Computed values

HSE06 ΔSCF on r2SCAN geometries predicts that an In atom (with a share of the trapped electrons; neighbours O at 2.10, 2.12 and 2.15 Å; nearest metal Ga at 3.12 Å; 1.69 Å from the defect) at an O vacancy (charge 0; the missing O was bonded to 3 In and 1 Ga; nearest metals In at 1.7 Å, In at 2.2 Å, Ga at 2.2 Å, In at 2.3 Å and Ga at 3.5 Å) in InGaZnO4 in the amorphous phase (remark: not checked against measurements; a learned potential made the glass; it may ionize in a larger cell) has a core-level In 3d binding-energy shift (relative to its element's mean in the defect-free film) of -0.96 eV.